Simulation summary

Mn2BeF6 in I4_1/acd
functional: r²SCAN+U
B0: 105 GPa

Nb6Mn6GeSi5 in P-62m
functional: r2SCAN meta-GGA
B0: 158 GPa